compound; space group; system; method; calculated Eg [eV]; measured
La2AlLuO6; Pm; -; WC; 3.4; -
WSe2; P-6m2; -; HSE06 hybrid DFT; 1.6; WSe2 (2H): band gap 1.2 eV (bulk)
KIn6; Pm-3m; -; N12; 0.0; -
C10H12O8; P-1; at 4 GPa; HSE06+D3; 4.5; -